First-principles data

* HfSnTe2Se2, atomically thin sheet: RPBE density of states within about 0.4 eV of the Fermi level 0.312 states/eV per atom
* NiAl2 in I4/mmm, tetragonal, neutral C interstitial (C_{i}), 27-atom cell: LAK density of states within about 0.4 eV of the Fermi level 0.308 states/eV per atom